First-principles data

According to SevenNet-l3i5 (machine-learned potential), rhombohedral Ni2Co2WSi7 [R3m, No. 160] has a volume of 13.4 Å^3/atom.

According to PBEsol, monoclinic Al2Ga2InAs5 [Cm, No. 8] (uniaxial [010] strain of -1%) has a volume of 24.3 Å^3/atom.

At the SevenNet-0 (machine-learned potential) level, Ni3Cu5 [P2/m] (+1.5% biaxial strain in the (010) plane) shows a volume of 11.6 Å^3/atom.

At the PBE level, trigonal W3Ta2CN4 [P3m1, No. 156] shows a volume of 10.7 Å^3/atom.